Computed values

At the r2SCAN level, HfZr2Ti2N5 (R3m) (+2.4% biaxial strain in the (0001) plane, other dimensions held) shows a DOS within ~0.2 eV of E$_F$ of 0.368 states/eV per atom, a strain energy per atom of 23.43 meV per atom and an average in-plane normal stress (+ tensile, − compressive) of 13.43 GPa.
According to PBEsol, cubic Mo$_6$PtAl (Pm$\bar{3}$) (uniaxially strained by +1% along [001]) (remark: doubtful) has a DOS within ~0.2 eV of E$_F$ of 0.607 states/eV per atom.
According to PBEsol, NiSi (P213) (on the lattice of RuSi) has a DOS within ~0.2 eV of E$_F$ of 0.394 states/eV per atom.
According to PBEsol, Co4Pd (Immm) has a DOS within ~0.2 eV of E$_F$ of 1.111 states/eV per atom, a spin polarization around the Fermi energy of -73.09 % and a largest local magnetic moment (spin contribution) of 1.823 Bohr magnetons.
According to PBEsol, stannite-type Cu$_2$FeSnSe$_4$ (uniaxially strained by -0.5% along [110]) has a DOS within ~0.2 eV of E$_F$ of 0.455 states/eV per atom, a spin polarization around the Fermi energy of -44.84 %, a largest local magnetic moment (spin contribution) of 2.978 Bohr magnetons, a strain energy per atom of 0.120 meV per atom and a σ (uniaxial, tension positive) of -0.301 GPa.
According to LAK, monoclinic Pb$_5$GeSi$_2$ (Cm) has a DOS within ~0.2 eV of E$_F$ of 0.154 states/eV per atom.
At the PBE level, orthorhombic ordered Ni$_2$Hf$_{0.5}$Zr$_{0.5}$Si$_2$ (Cmmm) (uniaxially strained by +1% along [010]) shows a DOS within ~0.2 eV of E$_F$ of 0.555 states/eV per atom.
According to PBE, rhombohedral ordered Sn$_{0.75}$Si$_{0.25}$ (R3m) has a DOS within ~0.2 eV of E$_F$ of 0.084 states/eV per atom.
According to LDA, IrAg3N (Pm-3m) has a DOS within ~0.2 eV of E$_F$ of 0.778 states/eV per atom.
According to SCAN, CsCl-type LiAu (Pm-3m) has a DOS within ~0.2 eV of E$_F$ of 0.211 states/eV per atom and a mean magnitude of the group velocity on the Fermi surface of 9.426 10⁵ m/s.
At the r2SCAN level, rhombohedral Ag$_2$HN (R3m) shows a DOS within ~0.2 eV of E$_F$ of 0.155 states/eV per atom and a mean magnitude of the group velocity on the Fermi surface of 2.240 10⁵ m/s.
At the r2SCAN level, orthorhombic Zr$_3$MoN$_4$ (Cmmm) (uniaxial ε_[010] = +1.5%, ε$_⊥$ = 0) shows a DOS within ~0.2 eV of E$_F$ of 0.277 states/eV per atom.
At the LDA level, monoclinic TiNbMo$_2$ (C2/m) (+1.5% shear, axes [001] and [010]) shows a DOS within ~0.2 eV of E$_F$ of 1.061 states/eV per atom, a mean magnitude of the group velocity on the Fermi surface of 4.790 10⁵ m/s, a strain energy per atom of 0.891 meV per atom and a shearing stress (τ) of 1.214 GPa.
At the WC level, tetragonal Co$_2$PdPtCu$_4$ (P4mm) shows a DOS within ~0.2 eV of E$_F$ of 0.747 states/eV per atom, a spin polarization around the Fermi energy of -49.78 % and a largest local magnetic moment (spin contribution) of 1.766 Bohr magnetons.
According to revTPSS, cubic CoTi (Pm$\bar{3}$m) has a DOS within ~0.2 eV of E$_F$ of 0.733 states/eV per atom, a mean magnitude of the group velocity on the Fermi surface of 3.958 10⁵ m/s, a spin polarization around the Fermi energy of 65.29 % and a largest local magnetic moment (spin contribution) of 1.013 Bohr magnetons.
According to PBE, tetragonal IrPtAl$_2$ (P4/mmm) has a DOS within ~0.2 eV of E$_F$ of 0.239 states/eV per atom and a mean magnitude of the group velocity on the Fermi surface of 8.652 10⁵ m/s.